{"compound": "wurtzite AlN co-doped with Zn (8.33% of cation sites) and Ti (8.33% of cation sites)", "system": "(0001) film, +2% biaxial strain, Al40Zn4Ti4N48 SQS cell, homogeneous polarization switching via the h-BN-like structure", "method": "r²SCAN+rVV10", "mean anion displacement between the two polarization states, relative to the cations [Å]": 1.074, "effective charge of an anion over its travel [e]": -3.05}
{"compound": "hydroxylated α-cristobalite SiO2(101) (single silanols, 4.9 OH/nm²)", "system": "band of the bend of OH bonded to Si (mixed with the Si-O stretch of OH bonded to Si; one mode per cell) at the reacting site before the step O-HfBr3* + H2S → O-HfBr2(SH)* + HBr (earlier: HfBr4 binds at O-H and loses Br as HBr), computational cell 1.6 nm² in area", "method": "PBEsol", "remark": "not checked against measurements; rough, from few k-points", "sum of the two in-plane components of the infrared intensity per cell [km/mol]": 200}
{"compound": "the reaction SiH2I2* → SiH2I* + I* on Co/Si-terminated CoSi(100) precovered with 0.6 iPr-dad per nm²", "system": "1.56 nm² cell, iPr-dad: 1,4-diisopropyl-1,4-diazabutadiene", "method": "r²SCAN+rVV10//rev-vdW-DF2", "remark": "the same calculation in rev-vdW-DF2 missed its lab check on clean surfaces' barriers; the energy of spin polarization is rev-vdW-DF2's; the slab's lower magnetic state isn't used", "reverse reaction barrier with respect to separately adsorbed products [eV]": 0.93}
{"compound": "dimer-reconstructed Si(100)-(2×1) surface with each dimer atom capped by one F", "system": "etch step F(g) → F (on the site's own Ge), with the surface's Si-Si and Ge-F parted, and Si-F formed (the first reaction of F• near the Ge-Si back bond of (*Si)GeF3; once the site has reacted with 2 F2; Ge in place of the reacting Si atom), periodic surface cell, 1.18 nm² in area", "method": "r²SCAN+rVV10", "remark": "this method missed its lab check on barriers; another bond may react more easily; no saddle was found; semilocal DFT tends to lower or remove radicals' barriers", "Ea from the initial state of the path [eV]": 0.00}
{"compound": "Al(N(CH3)2)2(hfac) adsorbed on Al/Cu-terminated η2-CuAl(001) (axes b < c < a)", "system": "hfac: hexafluoroacetylacetonate", "method": "r²SCAN+rVV10//rev-vdW-DF2", "remark": "the same calculation in rev-vdW-DF2 missed its lab check on binding energies", "harmonic Gibbs free energy of adsorption at 10 Pa and 200 °C [eV]": -2.42, "harmonic Gibbs free energy of adsorption at 10 Pa and 300 °C [eV]": -2.06, "harmonic Gibbs free energy of adsorption at 10 Pa and 400 °C [eV]": -1.71}
{"compound": "the gas-phase dissociative ionization e⁻ + IrCp(CO)(NCMe) → IrCp(NCMe) + CO⁺ + 2 e⁻", "system": "NCMe: acetonitrile", "method": "ωB97M-V//ωB97X-D3(BJ)", "remark": "not checked against measurements", "0 K thermochemical limit for the reaction [eV]": 15.78}
{"compound": "rutile GeO2", "space_group": "P42/mnm", "system": "As on Ge's site next to Si on Ge's site, charge -1, C2v symmetry, atom: the defect's Si, with 6 O as neighbours", "method": "r2SCAN", "highest single-atom vibrational wavenumber with all other atoms frozen [cm^-1]": 595, "ν̃_E (intermediate-stiffness axis, all other atoms fixed) [cm^-1]": 524, "ν̃_E (softest axis, all other atoms fixed) [cm^-1]": 364}
{"compound": "β-Ga2O3", "space_group": "C2/m", "system": "Ca on Ga's site next to Cl on O's site, charge 0, on the Ga site with 6 O at 1.94 to 2.07 Å and the O site with 3 Ga at 1.84 to 1.94 Å", "method": "r2SCAN", "remark": "such values missed their lab check", "initial-state O 1s BE shift vs. pristine bulk (one atom at 2.4 Å from the defect center, lower-valued of 2 distinct environments there) [eV]": -0.52, "initial-state ΔEB(O 1s) w.r.t. perfect crystal (one atom at r = 2.4 Å from defect center, higher-valued of 2 site types at this r) [eV]": -0.22, "initial-state O 1s BE shift vs. pristine bulk (one atom at 2.6 Å from the defect center, lower-valued of 2 distinct environments there) [eV]": -0.88, "initial-state ΔEB(O 1s) w.r.t. perfect crystal (one atom at r = 2.6 Å from defect center, higher-valued of 2 site types at this r) [eV]": -0.74, "O 1s EB(defective) − EB(pristine) in the initial-state picture for an atom 3.1 Å from the defect centre [eV]": 0.41, "ΔEB(O 1s) relative to the perfect crystal (initial state, mean of 2 atoms 3.2 Å from the defect centre) [eV]": -0.04}